Formula, Space group, Method, Largest principal refractive index, Largest principal Born charge of Ta [e]
TaOI2, "C2/m, No. 12", derived from perturbation theory for the dielectric response (r2SCAN), 2.84, 8.98